Computed values

Within GGA-PBE, YScSi2O7 in C2 (remark: doubtful: it includes the strain energy of another functional's geometry) is found to have an energy of mixing from Sc2Si2O7 and Y2Si2O7 in the C2/m structure of -0.310 meV/atom.